Simulation summary

Within r2SCAN, the (111) facet of Cu<sub>3</sub>O<sub>4</sub> [Fm-3m] is found to have a surface energy γ of 0.7 J m⁻². Within r2SCAN+rVV10, the (100) facet of Tc<sub>2</sub>OBr<sub>2</sub>Cl<sub>4</sub> [C2/m] is found to have a surface energy γ of 0.1 J m⁻². Within r2SCAN, the (213) facet of GeO<sub>2</sub> [I4<sub>1</sub>/amd] is found to have a surface energy γ of 1.1 J m⁻². Ca<sub>8</sub>La<sub>12</sub>Fe<sub>8</sub>AgC<sub>12</sub>Sb<sub>7</sub> [Fm-3m] was studied in r2SCAN, where its maximum local magnetic moment equals 1.07 μB, its net magnetization equals 0.00 T, its absolute DOS spin polarization at E<sub>F</sub> equals 0.00 % and its E(lowest non-FM order) − E(FM) equals -8 meV per magnetic atom.